Q: What does r²SCAN+rVV10 give for the band of the skeletal bend at N bonded to two C and Hf (mixed with the Hf-N stretch of N bonded to two C and Hf; rock of CH3 bonded to N; one mode per cell) at the reacting site before the step O-Hf(C5H5)(NMe2)2* → O-HfH(C5H5)(NMe2)* + MeN=CH2 (earlier: HfCp(NMe2)3 binds at O-H and loses NMe2 as HNMe2) on α-cristobalite SiO2(101) surface with 4.9 single silanol groups per nm² (1.6 nm² surface cell) (remark: such values missed their lab check in r2SCAN+rVV10)?
A: The wave number (harmonic) is 498 cm⁻¹ and the harmonic frequency of the deuterated isotopologue (D replacing H) is 438 cm⁻¹.

Task: estimate the PBEsol ΔSCF on r²SCAN+rVV10 geometries result for a surface O atom (bonded to Ga, and to Si of the adsorbate; 0.5 Å above the adsorbate-free surface's top heavy atom) beside the adsorbed product of the step O-Si(SiCl3)Cl2* + H2O → O-Si(SiCl3)Cl(OH)* + HCl (earlier: Si2Cl6 binds at O-H and loses Cl as HCl; SiCl3 = trichlorosilyl) on amorphous InGaZnO4 surface at a coverage of 6.9 OH per nm² (adsorbed at an areal density of 0.86/nm²) (remark: its lab check passed, but had no case like this; one small patch, and a learned potential made the glass; the surface is metastable, as it has a lower form; the product may have lower forms).
Answer: O 1s binding energy (referenced to the vacuum level of the adsorbate-free surface, calibrated to one measured line) 536.13 eV and XPS chemical shift of O 1s from the substrate component 1.49 eV

Q: What does PBEsol on HSE06 geometries give for a B-vacancy complex in diamond cubic silicon (charge 0, spin 1/2, about Cs symmetry, nucleus: Si with 4 Si at 2.35 to 2.36 Å, 3.81 Å from the atom with the most spin, mean of 2 alike) (remark: the isotropic part lacks core polarization)?
A: The isotropic HFCC of ²⁹Si is -23.5 MHz and the anisotropic HF interaction constant b for ²⁹Si (defined by A∥ = a + 2b) is -3.76 MHz.

Q: What does r²SCAN+rVV10 give for the (111) surface of cubic P-43m HfO2 (bare, lowest termination found) (remark: not checked against measurements; keeps its phase only while its symmetry is held)?
A: The surface energy is 1.48 J/m².

Task: estimate the PBEsol ΔSCF on r²SCAN+rVV10 geometries result for a Ru atom (bonded to 8 C, and to 3 Ru of the surface) of intact adsorbed (benzene)(1,3-cyclohexadiene)ruthenium on clean (0001) surface of ruthenium (adsorbed at an areal density of 0.99/nm²) (remark: not checked against measurements; partly dissociated, with a bond stretched by over 18%; at best metastable, as a reacted form is lower; less sure for a transition metal in a compound).
Answer: core-level Ru 3d5/2 binding-energy shift (relative to Ru bonded to 10 C in gaseous Ru(C6H6)(chd), after adding the adsorbate-free surface's work function) -0.18 eV